H-terminated Si(100)-(2×1), one H per dimer atom, etch step (*Ge)(*Si)(*SiH)SiF + HF(g) + H2O(g) → (*Ge)(*Si)SiF2 + *SiH2 + H2O(g) (HF breaking the Si-Si dimer bond, with H2O as the proton's relay; Ge in place of one of the site's Si neighbours), lateral cell area of 1.18 nm²
functional: transition-state theory on RPBE//r²SCAN+rVV10
remark: r2SCAN+rVV10 missed its lab check on barriers
log10 k (k in s⁻¹) at 25 °C, starting from the adsorbed state: -12.1
log10 k (k in s⁻¹) at 250 °C, starting from the adsorbed state: -2.2

α-cristobalite SiO2(101) surface with 4.9 single silanols/nm², etch step (*O)3Si(OH) + H2O(g) + NH3(g) → (*O)2Si(OH)2 + *OH + NH3(g) (H2O breaking the Si-O back bond, with NH3 as the proton's relay), periodic slab with a lateral area of 1.63 nm²
functional: transition-state theory on HSE06-D3(BJ)//r²SCAN+rVV10
remark: r2SCAN+rVV10 missed its lab check on barriers; the products lie above the transition state
log₁₀ of the surface reaction rate constant k (s⁻¹) from the adsorbed state at 25 °C: -6.9
log₁₀ of the surface reaction rate constant k (s⁻¹) from the adsorbed state at 250 °C: 0.9
log₁₀ of the surface reaction rate constant k (s⁻¹) from the adsorbed state at 600 °C: 4.9

otherwise H-covered Si(001)-(2×1) with SB steps (rebonded), reaction Ge2H6(g) → GeH3* + GeH3* (dissociative adsorption; GeH3 goes to the Ge atom and GeH3 to the Si atom) at two neighbouring rebonded atoms at a step's foot (bare Si and bare Ge), 4.73 nm² slab cell
functional: transition-state theory on HSE06-D3(BJ)//r²SCAN+rVV10
remark: r2SCAN+rVV10 missed its lab check on barriers
log10 k (s⁻¹) for barrier crossing from the adsorbed state, 800 °C: 9.9
log10 k (s⁻¹) for barrier crossing from the adsorbed state, 1000 °C: 10.3